Calculated properties

GW (G₀W₀@PBE) predicts that NaZnAs (P4/nmm) (+2.25% biaxial strain in the (001) plane) has a calculated direct gap E_g,dir of 0.853 eV.